| formula | symmetry | system | method | remark | result |
|---|---|---|---|---|---|
| Zn2Nb | Fd-3m, No. 227 | - | r2SCAN | - | lowest optical phonon at the zone centre (negative if imaginary) 106.6 cm⁻¹ |
| SnTiHf2S8 | - | nanosheet, in-plane εxx = εyy = +1.6% | PBEsol | - | electron affinity 5.80 eV |
| Mg3Au | P63/mmc, No. 194 | - | SevenNet-l3i5 (machine-learned potential) | doubtful: it includes the strain energy of another functional's geometry | formation energy -0.33 eV per atom |
| In6P3As2Sb | P-4m2, No. 115 | - | PET-OMAD-S (machine-learned potential) | - | bulk modulus 55 GPa |
| MoNbS4 | P-6m2, No. 187 | - | LDA | - | density of states within about 0.2 eV of the Fermi level 0.433 states/eV per atom |
| SnSe2 | - | nanosheet, in-plane εxx = εyy = +1.2% | PBE | - | ionization potential 6.15 eV |
| Al2TaTi | Amm2, No. 38 | - | PET-MAD-S 1.6 (machine-learned potential) | - | shear modulus (Hill average) 44.54 GPa; Young's modulus (Hill average) 119.5 GPa |
| OsCaO3 | I4/mcm, No. 140 | - | PBE | - | lowest optical phonon at the zone centre (negative if imaginary) 42.45 cm⁻¹ |